LDA gives Ni2OsTe6 (P-31m) a bulk modulus of 67 GPa. r²SCAN+rVV10 gives L10 PdAg (P4/mmm) a volume of 15.7 Å³ per atom.